First-principles data

transition-state theory on HSE06-D3(BJ)//r2SCAN+rVV10 run on amorphous HfO2 with 6.7 OH per nm², reaction O-H* + Ru(tmm)(CO)3 → O-Ru(CO)3(tmm·H)* (Ru(tmm)(CO)3 = tricarbonyl(trimethylenemethane)ruthenium) at a full inhibitor layer of acetic acid (bound by AcOH + OH* → C2H3O2* + H2O; 6.7 per nm²), less one molecule per cell,, 1.19 nm² cell, gas at 10 Pa (remark: not checked against measurements; a surface atom is drawn up, over an unknown barrier; an unconfirmed saddle; one patch of a glass that a learned potential made; with estimated vibrations) finished: log10 of the rate constant of the reaction from the adsorbed state in s⁻¹ (250 °C) = -4.7
ωB97M-V//r2SCAN+rVV10 run on EtOH adsorbed on Si(100)-(2×1), with one Cl on each dimer atom, coverage 0.85 per nm², intact (remark: not checked against measurements) finished: adsorption energy (negative if bound) = -0.25 eV
r2SCAN+rVV10 run on AlN(0001) having three Al–NH₂ and one Al–NH₃ per four top-layer Al atoms, with 9.0 Al–NH₂ per nm² then converted to Al–Br, 1.00 nm² cell (remark: a rebuilt layer, which a real surface needn't reach; from a provisional projection; the polar slab has an unscreened field) finished: mean ICOHP of the intact back bonds to N before the modification (surface Al bonded to 1 Br of the added atoms) = -5.56 eV, mean ICOHP of the intact back bonds to N after the modification (surface Al bonded to 1 Br of the added atoms) = -5.60 eV
B2GP-PLYP-D3(BJ)//ωB97X-D3(BJ) run on the gas-phase dissociative electron attachment e⁻ + AlMe(SMe) → Al(SMe) + CH3⁻ (remark: not checked against measurements) finished: thermochemical threshold energy at 0 K = 1.75 eV
harmonic transition-state theory on r2SCAN+rVV10//rev-vdW-DF2 run on reaction Mo((CH3)3CN)2Cl* → Mo((CH3)3CN)Cl* + (CH3)3CN* on Mo(110) (remark: the same calculation in rev-vdW-DF2 missed its lab check on barriers; the saddle has no imaginary mode on a rigid slab) finished: log10 of the forward rate constant in s⁻¹ (200 °C) = 10.6, log10 of the forward rate constant in s⁻¹ (300 °C) = 10.8, log10 of the forward rate constant in s⁻¹ (400 °C) = 11.0, log10 of the backward rate constant in s⁻¹ (300 °C, per site at unit coverages) = -0.1
PBE0-D3(BJ)//ωB97X-D3(BJ) run on electron-impact cracking of GeOI₂ gas to GeI₂⁺ + O + 2e⁻ (remark: not checked against measurements) finished: thermochemical threshold energy at 0 K = 12.27 eV
r2SCAN + Boltzmann transport run on C15 CuBe₂ (remark: this method missed its lab check) finished: phonon-limited resistivity at 295 K = 4.70 μΩ cm, phonon-limited resistivity at 373 K = 6.62 μΩ cm, phonon-limited resistivity at 673 K = 13.7 μΩ cm
ωB97M-V//ωB97X-D3(BJ) run on gas-phase dissociation W(OMe)2⁻ → W(OMe)⁻ + OCH3 (remark: not checked against measurements; the ion is at best metastable) finished: dissociation energy at 0 K = 4.41 eV
scalar-relativistic ωB97M-V run on isolated As⁰–Hf⁰ atom pair, lowest electronic state found, relative to the separate atoms (remark: not checked against measurements) finished: interaction energy (0.8 Å apart) = 478.8 eV, interaction energy (0.9 Å apart) = 293.5 eV
r2SCAN+rVV10 run on benzaldehyde adsorbed on Si0.5Ge0.5(100)-(2×1), with one H on each dimer atom, coverage 0.82 per nm², intact (remark: one random arrangement of the alloy; at best metastable, as a reacted form is lower in r2SCAN+rVV10) finished: deformation energy of the surface = 0.02 eV, deformation energy of the adsorbate = 0.01 eV, interaction energy of the deformed adsorbate and surface = -0.47 eV, nonlocal dispersion term of the adsorption energy = -0.32 eV
rev-vdW-DF2 run on Ir₂Al₉ [P2₁/c] (remark: not checked against measurements) finished: harmonic free energy of formation at 200 °C = -0.507 eV/atom, harmonic free energy of formation at 300 °C = -0.505 eV/atom, harmonic free energy of formation at 400 °C = -0.502 eV/atom
transition-state theory on rev-vdW-DF2//r2SCAN+rVV10 (no better than guessing on published processes) run on bare Mo(110) surface versus an amorphous Si₃N₄ surface with 4.3 NH₂ per nm² and 4.3 NH per nm², initial uptake of Mo(CO)6 after the inhibitor acetylacetone (enol) (100 Pa; a layer with a one-molecule gap in each cell wherever it stays), precursor at 10 Pa (remark: this method missed its lab check on sticking probabilities; first steps on ideal surfaces, not a film's selectivity; one patch of a glass that a learned potential made; the slab has a lower form; this approach missed its lab check on selectivity; uptake on Mo(110) is rough) finished: log10 of the uptake rate on Mo(110) over that on Si3N4 (150 °C) = 12.3, log10 of the uptake rate on Mo(110) over that on Si3N4 (250 °C) = 9.4, log10 of the uptake rate on Mo(110) over that on Si3N4 (350 °C) = 7.5
rev-vdW-DF2 run on hydroxylated m-ZrO₂(1̄11) with 4.5 bridging OH/nm², band of the bend of OH bonded to two Zr (the higher in wavenumber of 2 such; 4 modes per cell) at the reacting site before the step O-H* + MoO2Cl2 → O-MoO2Cl* + HCl, 1.3 nm² cell (remark: not checked against measurements) finished: infrared intensity (per cell, field normal to the surface) = 34 km/mol
RPBE//rev-vdW-DF2 run on the reaction N2* → 2 N* on Ni/Si-terminated NiSi(111) finished: energy of the transition state relative to the gas-phase reactant = 1.62 eV
HSE06 on r2SCAN geometries run on a-InGaZnO₄ (low density, 5.24 g/cc), O atom (bonded to 1 In, 1 Ga and 1 Zn; 3.08 Å from the defect) at an O vacancy holding one H (charge +1; as H on metal; the missing O was bonded to 2 Ga and 1 Zn; nearest metals Ga at 1.8 Å, Ga at 1.9 Å, Zn at 2.6 Å, Zn at 3.0 Å and Zn at 3.2 Å) (remark: such values missed their lab check; a learned potential made the glass) finished: quadrupole coupling C_Q of ¹⁷O = 5.58 MHz
transition-state theory on r2SCAN+rVV10 run on amorphous SiO₂ with 4.1 OH per 100 Å² of surface, bis(ethylcyclopentadienyl)ruthenium adsorbed on a full inhibitor layer of (dimethylamino)trimethylsilane (bound by SiMe3(NMe2) + H* → SiC3H9* + C2H7N; 2.8 per nm²), less one molecule per cell,, 1.45 nm² cell, gas at 10 Pa (remark: not checked against measurements; one patch of a glass that a learned potential made; the slab has a lower form; with estimated vibrations) finished: log10 of the equilibrium fractional coverage by the intact molecule, ignoring reactions (250 °C) = -7.8